Calculated properties

Compound; Symmetry; Case; Method; Remark; Result
4H-silicon carbide; -; Mg substitutional on Si adjacent to F in an interstitial position, at the k site of Si, total magnetic moment 1 μ_B for q = 0 and 0 μ_B for q = -1; DD-r²SCAN; "the carrier changes its orbital on the way; one vibration describes it poorly; such barriers missed their lab check, and real ones can be far lower"; "Marcus capture barrier (electron capture at charge 0) 1.52 eV; Marcus capture barrier (hole capture at charge -1) 0.32 eV"
α-quartz SiO2; P3221; Sn on Si's site next to interstitial H, net spin 0 μB at charge +1 and 1 μB at charge 0; DD-r²SCAN; "one vibration describes it poorly; such barriers missed their lab check, and real ones can be far lower"; Marcus capture barrier (hole capture at charge 0) 1.47 eV
monoclinic hafnium oxide; -; S substitutional on O adjacent to H in an interstitial position, 3-fold Hf-coordinated O site, mean distance 2.08 Å, total magnetic moment 1 μB for q = +2 and 0 μB for q = +1; DFT (r2SCAN); "it has rearranged away from the named sites; one charge is never the lowest (negative U); such barriers missed their lab check, and real ones can be far lower"; Marcus capture barrier (electron capture at charge +2) 1.83 eV
diamond cubic silicon; -; substitutional As impurity adjacent to Cl in an interstitial position, total spin moment of 0 μB in the +2 charge state and 1 μB in the +1 charge state; DD-r²SCAN; "one charge is never the lowest (negative U); the pair isn't bound at some charges; such barriers missed their lab check, and real ones can be far lower"; "Marcus capture barrier (electron capture at charge +2) 0.18 eV; Marcus capture barrier (hole capture at charge +1) 0.13 eV"
HfZrO4 (HZO); Pc; vacancy on the O sublattice adjacent to a vacancy on the O sublattice, O sites coordinated by 2 Hf + 1 Zr (mean bond 2.11 Å) and by 2 Hf + 2 Zr (mean bond 2.19 Å), magnetic moment 0 μB for q = +2 and 1 μB for q = +1; DFT (r2SCAN); "a lower electronic state was found; such barriers missed their lab check, and real ones can be far lower"; Marcus capture barrier (electron capture at charge +2) 0.02 eV
m-zirconia; -; N in an interstitial position, total spin moment of 1 μB in the +2 charge state and 0 μB in the +1 charge state; hybrid DFT (HSE06); "the host also self-traps holes; such barriers missed their lab check, and real ones can be far lower"; Marcus capture barrier (hole capture at charge +1) 0.01 eV
anatase titanium dioxide; -; Mn substitutional on Ti, total spin moment of 2 μB in the +1 charge state and 3 μB in the 0 charge state; hybrid DFT (HSE06); "the same atoms are lower as another defect; the spin is unsure; may be a broken-symmetry spin state; from an extrapolated curve; such barriers missed their lab check, and real ones can be far lower"; Marcus capture barrier (electron capture at charge +1) 0.57 eV
c-indium oxide; -; Na substitutional on In, 6-fold O-coordinated In site, mean distance 2.18 Å, total magnetic moment 1 μB for q = -1 and 0 μB for q = -2; DD-r²SCAN; "one charge is never the lowest (negative U); the carrier changes its orbital on the way; the host also self-traps holes; such barriers missed their lab check, and real ones can be far lower"; Marcus capture barrier (hole capture at charge -2) 0.07 eV
wurtzite AlN; P63mc; Al on N's site, net spin 0 μB at charge +4 and 1 μB at charge +3; DD-r²SCAN; "the same atoms are lower as another defect; one charge is never the lowest (negative U); an unsure charge correction; one vibration describes it poorly; such barriers missed their lab check, and real ones can be far lower"; "Marcus capture barrier (electron capture at charge +4) 0.95 eV; classical capture barrier from the configuration-coordinate curves (hole capture at charge +3) 1.26 eV; Marcus capture barrier (hole capture at charge +3) 0.49 eV"
beta-gallium oxide; C2/m; F substitutional on O adjacent to a vacancy on the Ga sublattice, CN(Ga site) = 4 O at 1.84 Å on average, CN(O site) = 3 Ga at 1.91 Å on average, total moment 1 μ_B in the -1 charge state and 0 μ_B in the -2 charge state, using the metastable structure of the -1 charge state; DFT (r2SCAN); "from an extrapolated curve; such barriers missed their lab check, and real ones can be far lower"; Marcus capture barrier (electron capture at charge -1) 0.61 eV
wurtzite gallium nitride; -; Al substitutional on Ga adjacent to a Li substitutional on Ga, total spin moment of 2 μB in the 0 charge state and 1 μB in the -1 charge state; hybrid DFT (HSE06); "the carrier changes its orbital on the way; from an extrapolated curve; such barriers missed their lab check, and real ones can be far lower"; "Marcus capture barrier (electron capture at charge 0) 1.80 eV; classical capture barrier from the configuration-coordinate curves (hole capture at charge -1) 0.01 eV; Marcus capture barrier (hole capture at charge -1) 0.00 eV"
β-Si3N4; P63/m; O on N's site next to a vacancy of N, on the N site with 3 Si neighbours at a mean 1.73 Å and the N site with 3 Si neighbours at a mean 1.74 Å, net spin 0 μB at charge 0 and 1 μB at charge -1, in a metastable form at charge -1; DD-r²SCAN; such barriers missed their lab check, and real ones can be far lower; Marcus capture barrier (electron capture at charge 0) 0.18 eV
zinc-blende GaSb; F-43m; Ga on Sb's site, net spin 1 μB at charge -1 and 0 μB at charge -2; hybrid DFT (HSE06); "depends on the cell's size; from an extrapolated curve; such barriers missed their lab check, and real ones can be far lower"; "Marcus capture barrier (electron capture at charge -1) 0.83 eV; classical capture barrier from the configuration-coordinate curves (hole capture at charge -2) 0.25 eV; Marcus capture barrier (hole capture at charge -2) 0.12 eV"
HfSiO4; I41/amd; Ti on Hf's site, net spin 1 μB at charge -1 and 2 μB at charge -2; DD-r²SCAN; "the carrier changes its orbital on the way; such barriers missed their lab check, and real ones can be far lower"; Marcus capture barrier (electron capture at charge -1) 0.03 eV
germanium-I; -; substitutional As impurity adjacent to a vacancy, total spin moment of 0 μB in the -1 charge state and 1 μB in the -2 charge state; hybrid DFT (HSE06); "the spin is unsure; depends on the cell's size; such barriers missed their lab check, and real ones can be far lower"; Marcus capture barrier (electron capture at charge -1) 0.41 eV